Simulation summary

amorphous In-Ga-Zn-O (In:Ga:Zn = 2:1:1), Ga atom (neighbours O at 1.88, 1.89, 1.99 and 2.23 Å; H at 1.64 Å; nearest metal Zn at 2.93 Å; 1.64 Å from the defect) at an O vacancy holding one H (charge -1; as H on metal; the missing O was bonded to 1 In, 1 Ga and 1 Zn; nearest metals In at 2.2 Å, In at 2.6 Å, Ga at 3.3 Å, Zn at 3.6 Å and Ga at 3.8 Å) | DFT (r2SCAN) (remark: not checked against measurements; a learned potential made the glass; it may ionize in a larger cell; metals trap two of the electrons, and in HSE06 such forms are almost never as stable as charge +1; includes a lasting rearrangement of the glass; without the cell's charged background, about 0.2 eV higher per unit of positive charge; with the core hole its sign may differ) | initial-state Ga 1s binding-energy shift (relative to its element's mean in the defect-free film): -0.18 eV | initial-state Ga 1s binding-energy shift (relative to the same atom without the defect): 0.13 eV
AlCu (C2/m, No. 12), site-exchange disorder, LRO parameter 0.50, ordered = 1, random = 0 | LDA on PBEsol geometries (remark: not fully relaxed) | density of states at the Fermi level: 0.26 states/(eV atom) | energy above the perfect crystal: 0.133 eV/atom
H2 adsorbed on amorphous Al2O3 with 7.2 F per nm², coverage 0.90 per nm², intact | r2SCAN+rVV10 (remark: one small patch, and a learned potential made the glass; the surface is metastable, as it has a lower form) | net Bader charge on the adsorbate: 0.01 e | vacuum level shift on adsorption: -0.20 eV
HfO2 in the tetragonal P42/nmc structure with Cd replacing 3.12% of the cations, charge-balanced by vacancies on 1.56% of the O sites, fully relaxed, single Hf31CdO63 SQS | HSE06 on r2SCAN+rVV10 geometries (remark: the same calculation in r2SCAN+rVV10 missed its lab check) | energy relative to the polar Pca21 phase: 57.2 meV per formula unit
Be-doped wurtzite ZnO with Be on 8.33% of cation sites, (0001) film, biaxial strain ε = +2%, one Zn44Be4O48 quasirandom cell, no domain walls | DFT-PBEsol (remark: the same calculation in r2SCAN+rVV10 missed its lab check) | piezoelectric constant d33,f of a clamped film (along its normal): 7.84 pm/V
an extra Ga atom in amorphous W2N, relaxed from the largest voids, mean over sites | RPBE on r2SCAN geometries (remark: the same calculation in r2SCAN missed its lab check; a learned potential made the glass; some hops end in hardly any well; the glass settled further at some sites; single hops understate the barrier to diffusion) | barrier of the easiest single hop: 0.93 eV | solution energy at the easiest hop's saddle (against bulk Ga): 1.41 eV
reduced-density amorphous SiO2, one Kr atom, most stable location in one simulation box, center-to-nearest-atom distance in undisturbed glass: 3.53 Å, shortest contact: Kr···O 3.54 Å | PBE0-D3(BJ) on r2SCAN+rVV10 geometries (remark: not checked against measurements; the glass is a bond-switching model) | solution energy (from the free gas, negative if bound): -0.30 eV
a-HfO2 slab with 6.7 surface OH per nm², reaction HfCl4 → HfCl3* + Cl*, cell footprint 1.19 nm², gas pressure set to 10 Pa | transition-state theory on optB88-vdW//r2SCAN+rVV10 (remark: r2SCAN+rVV10 missed its lab check on sticking probabilities; one patch of a glass that a learned potential made; the product can fall back, so it assumes a further step that takes 1 s) | log10 of the net rate per site in s⁻¹, ignoring competing reactions (150 °C): -2.7 | log10 of the net rate per site in s⁻¹, ignoring competing reactions (250 °C): -2.2 | log10 of the net rate per site in s⁻¹, ignoring competing reactions (350 °C): -1.8 | log10 of the net rate per site in s⁻¹, ignoring competing reactions (450 °C): -1.5